Computed values

Crystal, Symmetry, System, Theory, Remark, Isotropic component of the ¹⁷⁷Hf hyperfine tensor [MHz], Axial hyperfine constant b of hafnium-177 with A∥ = a + 2b [MHz]
monoclinic HfO2, P21/c, "F on O's site next to N on O's site, charge -1, spin 1/2, on the O site with 4 Hf at a mean 2.20 Å and the O site with 3 Hf at a mean 2.08 Å, about C1 symmetry, nucleus: Hf with 7 O at 2.07 to 2.24 Å, 3.19 Å from the atom with the most spin", DD-PBE0 on HSE06 geometries, "hardly checked against measurements for such a metal; the orbital term is left out, and may be large; the isotropic part lacks core polarization", -17.9, 6.40